Computed values

Task: estimate the ωB97M-V//r2SCAN+rVV10 result for the reaction O-VO(OiPr)2* + H2O → O-VO(OH)(OiPr)* + iPrOH (co-reactant's ligand exchange; following O-H* + VO(OiPr)3 → O-VO(OiPr)2* + iPrOH; the grafted V is bonded to one O of the surface) on α-cristobalite SiO2(101) with 4.9 single silanols per nm² (1.63 nm² cell) (remark: r2SCAN+rVV10 missed its lab check on barriers; the reference surface relaxed to a lower form).
Answer: activation barrier from the adsorbed state 0.79 eV, ΔE_TS with reactants at infinite separation as reference 0.12 eV, reverse barrier from the adsorbed products 0.62 eV and overall reaction barrier, maximum energy rise from any state to a subsequent state, including product desorption 1.00 eV